DFT results

[harmonic transition-state theory on RPBE//rev-vdW-DF2] cyclo[CH(O)CHCHCH2CHCH]* + O* → cyclo[CH(O)CHCHCHCHCH]* + OH* on Rh(100): log10 of the forward rate constant in s⁻¹ at 200 °C, per site at unit coverages = 3.5, log10 of the forward rate constant in s⁻¹ at 300 °C, per site at unit coverages = 5.1, log10 of the forward rate constant in s⁻¹ at 400 °C, per site at unit coverages = 6.2
[harmonic transition-state theory on optB88-vdW//rev-vdW-DF2] reaction RuCp2* → Ru(Cp)* + (Cp)* on Ru(10-15) precovered with 8.9 O per nm², slab area 1.69 × 10⁻¹⁴ cm² per cell (remark: the same calculation in rev-vdW-DF2 missed its lab check on clean surfaces' barriers; the layer rearranges into a higher form than its reference, and a lower one may exist; an adsorbate's ring lies on the surface, and has nearly left its metal; the layer has a lower arrangement that the search missed; the search may have missed a lower arrangement of the layer; may be too fast, as any rise to the separated fragments isn't counted): base-10 logarithm of the forward reaction rate constant in s⁻¹ at 200 °C = 9.9, base-10 logarithm of the forward reaction rate constant in s⁻¹ at 300 °C = 10.6, base-10 logarithm of the forward reaction rate constant in s⁻¹ at 400 °C = 11.1